Computed values

CsPO2S in P-1, (001) surface, ending in S over Cs by r2SCAN+rVV10 => direction-averaged surface stress (tensile positive) 0.1 N/m
Y2MoO3(SeO3)3 in P-1, triclinic, v_{Y} center, site 2i at 0.27 0.36 0.49 by DFT-HSE06 => (-/3-) charge transition level above the VBM 1.97 eV, (-/3-) charge transition level below the CBM 2.21 eV
(110) AlVO4 surface in C222_1, orthorhombic, terminated by O over AlVO2 by DFT-r2SCAN => outward displacement of the outermost O atoms relative to the slab centre -0.08 angstrom
monoclinic HfO2 in P21/c, C on O's site next to Si on Hf's site by DFT-HSE06 (remark: C_O–Si_Hf(+6) has rearranged away from the named sites; C_O–Si_Hf(+6) may not be converged) => metastable (6+/5+) charge transition level above the VBM 2.69 eV, metastable (6+/5+) charge transition level below the CBM 3.00 eV